Calculated properties

- orthorhombic (Pca2_1) Hf0.5Zr0.5O2(001) ferroelectric capacitor with O-terminated IrO2(100) electrodes at zero bias, 8 cation planes thick, ordered alloy, rutile IrO2 strained to fit the film, abrupt single-domain model, polarization counted from cubic fluorite, with 1/2 O removed and 1/2 F added for each outermost cation at its top interface, polarized away from the top interface: LDA on r2SCAN+rVV10 geometries (remark: not checked against measurements; the reference film became distorted at an interface; includes any change in the interface's reconstruction) energy change from the stoichiometric interface (relative to O2 and F2 at 0 K, uncorrected) -1.10 eV per O replaced